First-principles data

Crystal & Space group & System & Theory & Remark & Result \\
\hline
rock-salt ZrN(001) slab & Fm-3m & d_slab = 15.9 Å & optB86b-vdW & - & electronic DOS in a window of about ±0.2 eV centered on the Fermi energy 0.356 states/eV per atom \\
MnAlGe & - & (001) film, thickness ≈ 12 Å, In substituted for the outermost Al & DFT (PBEsol) & - & electronic DOS in a window of about ±0.2 eV centered on the Fermi energy 0.466 states/eV per atom; electron spin polarization in an energy window around E_F -18.10 %; maximum local spin moment 1.780 Bohr magnetons \\
fcc Pd(001) slab & - & d_slab = 9.7 Å & DFT (PBEsol) & - & electronic DOS in a window of about ±0.2 eV centered on the Fermi energy 2.043 states/eV per atom \\
hcp Mg(0001) slab & P63/mmc & d_slab = 7.7 Å & DFT (PBEsol) & doubtful: the k-mesh, or the interpolation on it, may be too coarse & electronic DOS in a window of about ±0.2 eV centered on the Fermi energy 0.424 states/eV per atom \\
Pd2GeSi & Pmn21 & (100) surface, 6.9 Å film & DFT (PBEsol) & - & electronic DOS in a window of about ±0.2 eV centered on the Fermi energy 0.353 states/eV per atom \\
TaMoN2(10-10) slab & P-3m1 & d_slab = 7.5 Å & DFT (PBEsol) & - & electronic DOS in a window of about ±0.2 eV centered on the Fermi energy 0.457 states/eV per atom \\
HfTaC2(10-10) slab & R-3m & d_slab = 3.7 Å & DFT (PBE) & - & electronic DOS in a window of about ±0.2 eV centered on the Fermi energy 0.338 states/eV per atom \\
PtNi3 & C2/m & (100) surface, 4.2 Å film & DFT (PBE) & - & electronic DOS in a window of about ±0.2 eV centered on the Fermi energy 1.829 states/eV per atom; electron spin polarization in an energy window around E_F -75.00 %; maximum local spin moment 0.802 Bohr magnetons \\